Calculated properties

## Mg2BiSe3F [#11]
r²SCAN+rVV10 results
E_form: -1.56 eV atom⁻¹

## MgYCl4 [#164]
r²SCAN+rVV10 results
E_form: -2.31 eV atom⁻¹

## MnReGe2 [#4]
r2SCAN results
E_form: -0.02 eV atom⁻¹

## Sc2MgGeP4 [P3m1]
r²SCAN+rVV10 results
E_form: -0.95 eV atom⁻¹

## LaNbF7 [Pmmm]
r²SCAN+rVV10 results
E_form: -3.72 eV atom⁻¹

## K2Pt3TiCl12 [P-1]
r2SCAN results
E_form: -1.28 eV atom⁻¹

## Ba9B60O20 [#4]
r2SCAN results
E_form: -1.30 eV atom⁻¹

## MoCu2Te5 [#1]
r²SCAN+rVV10 results
E_form: -0.10 eV atom⁻¹